Calculated properties

Si, Te–H defect pair (Te(Si)–H(i)), charge +1, C3v symmetry, local vibrational mode: the 2nd highest of 2, a bend or wag of H across its bond to Si, 2-fold degenerate by RPBE at r2SCAN's lattice -> harmonic frequency calculated in the 64-atom host supercell with one k-point 780 cm^-1